Simulation summary

formula & space group & functional & result \\
\hline
rhombohedral Ag1 K3 S2 & R-3c & r²SCAN+rVV10 & per-atom electron population of the occupied K(3p) states 6.0; centroid of the occupied K 3p PDOS (E_VBM = 0) -13.09 eV; per-atom electron population of the occupied Ag(4d) states 9.8; centroid of the occupied Ag 4d PDOS (E_VBM = 0) -3.34 eV; per-atom electron population of the occupied S(3p) states 5.3; centroid of the occupied S 3p PDOS (E_VBM = 0) -0.80 eV \\
monoclinic Ca1 F8 Y2 & Cm & DFT-r2SCAN & per-atom electron population of the occupied Y(4d) states 0.9; centroid of the occupied Y 4d PDOS (E_VBM = 0) -2.24 eV; per-atom electron population of the occupied F(2p) states 5.6; centroid of the occupied F 2p PDOS (E_VBM = 0) -1.39 eV \\
tetragonal Ca5 Po1 Se4 & I4/m & r²SCAN+rVV10 & per-atom electron population of the occupied Po(6p) states 5.4; centroid of the occupied Po 6p PDOS (E_VBM = 0) -1.25 eV; per-atom electron population of the occupied Se(4p) states 5.4; centroid of the occupied Se 4p PDOS (E_VBM = 0) -1.80 eV \\
cubic Ga1 Rh1 Ru1 V1 & F-43m & DFT-r2SCAN & per-atom electron population of the occupied V(3d) states 3.7; normalized first moment of the occupied V 3d projected density of states about EF -2.57 eV; per-atom electron population of the occupied Ru(4d) states 7.4; normalized first moment of the occupied Ru 4d projected density of states about EF -3.07 eV; per-atom electron population of the occupied Rh(4d) states 8.3; normalized first moment of the occupied Rh 4d projected density of states about EF -3.65 eV \\
trigonal Ag1 F6 Ge1 K1 & P312 & DFT-r2SCAN & per-atom electron population of the occupied Ge(4p) states 0.7; centroid of the occupied Ge 4p PDOS (E_VBM = 0) -5.92 eV; per-atom electron population of the occupied F(2p) states 5.6; centroid of the occupied F 2p PDOS (E_VBM = 0) -3.92 eV \\
orthorhombic Cr1 Ge6 V2 & C222 & DFT-r2SCAN & per-atom electron population of the occupied V(3d) states 4.1; normalized first moment of the occupied V 3d projected density of states about EF -1.81 eV; per-atom electron population of the occupied Cr(3d) states 5.2; normalized first moment of the occupied Cr 3d projected density of states about EF -2.16 eV; per-atom electron population of the occupied Ge(4s) states 1.4; normalized first moment of the occupied Ge 4s projected density of states about EF -8.88 eV \\
rhombohedral B15 Ca1 K7 O30 Y2 & R32 & DFT-r2SCAN & per-atom electron population of the occupied K(3p) states 6.0; centroid of the occupied K 3p PDOS (E_VBM = 0) -11.42 eV; per-atom electron population of the occupied Y(4d) states 1.1; centroid of the occupied Y 4d PDOS (E_VBM = 0) -2.58 eV; per-atom electron population of the occupied B(2p) states 1.1; centroid of the occupied B 2p PDOS (E_VBM = 0) -4.54 eV \\
tetragonal F11 Sr1 Tc2 & I4/mcm & DFT-r2SCAN & per-atom electron population of the occupied Tc(4d) states 4.4; centroid of the occupied Tc 4d PDOS (E_VBM = 0) -3.98 eV; per-atom electron population of the occupied F(2p) states 5.5; centroid of the occupied F 2p PDOS (E_VBM = 0) -4.17 eV \\
triclinic Ba2 Cu2 F12 Ga1 & P-1 & DFT-r2SCAN & per-atom electron population of the occupied Ba(5p) states 6.0; centroid of the occupied Ba 5p PDOS (E_VBM = 0) -10.38 eV; per-atom electron population of the occupied Cu(3d) states 8.9; centroid of the occupied Cu 3d PDOS (E_VBM = 0) -3.39 eV; per-atom electron population of the occupied Ga(4s) states 0.4; centroid of the occupied Ga 4s PDOS (E_VBM = 0) -7.17 eV \\
orthorhombic Ba1 Cs2 Pb4 & Cmcm & DFT-r2SCAN & per-atom electron population of the occupied Cs(5p) states 6.0; normalized first moment of the occupied Cs 5p projected density of states about EF -10.69 eV; per-atom electron population of the occupied Ba(5p) states 6.0; normalized first moment of the occupied Ba 5p projected density of states about EF -14.65 eV; per-atom electron population of the occupied Pb(6s) states 1.7; normalized first moment of the occupied Pb 6s projected density of states about EF -8.40 eV \\
monoclinic Ga1 K3 Te3 & P21/c & r²SCAN+rVV10 & per-atom electron population of the occupied K(3p) states 6.0; centroid of the occupied K 3p PDOS (E_VBM = 0) -13.73 eV; per-atom electron population of the occupied Ga(4s) states 1.1; centroid of the occupied Ga 4s PDOS (E_VBM = 0) -6.43 eV; per-atom electron population of the occupied Ga(4p) states 2.0; per-atom electron population of the occupied Te(5s) states 1.7 \\
C20H17O2P & Cc & r²SCAN+rVV10 & per-atom electron population of the occupied C(2p) states 2.9; centroid of the occupied C 2p PDOS (E_VBM = 0) -4.06 eV; per-atom electron population of the occupied H(1s) states 0.7; centroid of the occupied H 1s PDOS (E_VBM = 0) -5.12 eV; per-atom electron population of the occupied P(3p) states 1.8; centroid of the occupied P 3p PDOS (E_VBM = 0) -4.83 eV \\